{"formula": "4H-silicon carbide", "sg": "P6_3mc", "case": "B-P pair (B_C–P_Si), 4H polytype, charge 0, C3v symmetry", "xc": "r2SCAN meta-GGA", "mean P–C distance (defect P to 3 C neighbours) [Å]": 1.837, "B–P bond length at the defect [Å]": 1.848, "total magnetic moment (spin contribution) [μ_B]": 0}